Simulation summary

| formula | symmetry | system | method | result |
|---|---|---|---|---|
| BeCdHgSe₃ | #156 | Ga-on-Hg substitution (Ga_Hg), substituted fraction x = 1/4 | r2SCAN | calculated largest eigenvalue gap in the neighborhood of the Fermi level 0.785 eV; calculated energy of the lowest unoccupied state relative to the highest occupied state 0.000 eV |
| MoPt2 | Immm | (010) surface, 9.8 Å film | EAM (force field) | E_surf 2.18 J/m^2 |